Calculated properties

At the r2SCAN with spin–orbit coupling level, tetragonal Pt6NiMo (P4/mmm) shows an orbital moments (spins along b, Mo) of 0.019 μB and an orbital moments (spins along c, Mo) of 0.020 μB.

At the r2SCAN+rVV10 level, the Ru (0001)/rock salt-type ZrC (110) interface shows a work of separation of 4.55 J/m², a work of adhesion (at most twice the metal's surface energy) of 4.55 J/m² and a contact angle of 66 degrees.

At the r2SCAN level, SrCuSi4O10 (P4/ncc) (at 300 K) shows a lattice thermal conductivity of 1.8 W/(m K), an isotopically pure lattice thermal conductivity of 1.8 W/(m K), a lattice thermal conductivity in 100 nm grains of 1.8 W/(m K), a lattice thermal diffusivity of 0.91 mm²/s and a heat capacity weighted anharmonic linewidth percent of frequency of 3.4.

At the r2SCAN with spin–orbit coupling level, monoclinic Mn2Zr2C3 (C2/m) shows an orbital moments (spins along [0.43 1 −0.52], Mn) of 0.002 μB and an orbital moments (spins along [0.39 −0.08 1], Mn) of 0.010 μB.

At the r2SCAN level, Ba4Nb2TeO12 (R3m) shows a rms displacement along one axis at 0 K (Ba) of 0.036 Å, a rms displacement along one axis at 0 K (Nb) of 0.032 Å, a rms displacement along one axis at 0 K (Te) of 0.028 Å and a rms displacement along one axis at 0 K (O) of 0.060 Å.

According to r2SCAN+rVV10, the 197Au Mössbauer spectrum of CuAu2F8 (P-1) has a quadrupole splitting (Au) of -3.14 mm/s, a field gradient Vzz (Au) of -29.6 ×10²¹ V/m² and a field gradient's asymmetry (Au) of 0.10.

At the r2SCAN level, the 193Ir Mössbauer spectrum of TiTaIrPt (I-4m2) shows a quadrupole splitting (Ir) of -0.93 mm/s, a field gradient Vzz (Ir) of -6.03 ×10²¹ V/m² and a field gradient's asymmetry (Ir) of 0.00.

According to HSE06, cubic ZnRbFr2F6 (Fm-3m) has a computed band gap of 0.8 eV.

According to r2SCAN with spin–orbit coupling, monoclinic CuNi2Fe2 (C2/m) has an orbital moments (spins along [103], Fe) of 0.060 μB, an orbital moments (spins along [103], Ni) of 0.060 μB, an orbital moments (spins along [103], Cu) of 0.004 μB and an orbital moments (spins along b, Fe) of 0.052 μB.

According to r2SCAN, Ir-193 Mossbauer data on rhombohedral AuPd2IrBa6 (R3) has a quadrupole splitting (Ir) of -0.61 mm/s, a field gradient Vzz (Ir) of -3.95 ×10²¹ V/m² and a field gradient's asymmetry (Ir) of 0.00.

At the r2SCAN level, orthorhombic In4Au2Ca (Cmmm) shows a quadrupole coupling size (Au) of 295 MHz and a highest NQR line (Au) of 149 MHz.

At the r2SCAN+rVV10 level, InAlS3 (Cmc21) shows a vibrational free energy (298 K) of 1 meV/atom.

According to HSE06 with spin–orbit coupling, hole-type charge carriers in SC16 gallium(III) arsenide has a Seebeck coefficient at 600 K (doping 1e+18 per cm³) of -56 μV/K, a Seebeck coefficient at 600 K (doping 1e+19 per cm³) of 104 μV/K, a Seebeck coefficient at 600 K (doping 1e+20 per cm³) of 149 μV/K and a Seebeck coefficient at 600 K (doping 1e+21 per cm³) of 56 μV/K.

At the r2SCAN with spin–orbit coupling level, trigonal Ga2V3HfN2 (P3m1) shows an orbital moments (spins along [0.50 1 −0.19], Hf) of -0.005 μB.

At the DD-RSH-CAM level, a Ti-for-In substitution in rhombohedral ZnInGaO4 (indium gallium zinc oxide) (R3m) (remark: further charges may be stable) shows a zero phonon line (hole capture at charge 0) of 3.84 eV and an emission peak if radiative (hole capture at charge 0) of 2.69 eV.

According to r2SCAN with HSE06 band edges, Cl on F's site in CaF2 (Pnma) (site 4c at 0.48 0.25 0.84, in the growth that favours it most) has a formation energy with Fermi level at valence band top (charge +1) of -0.58 eV.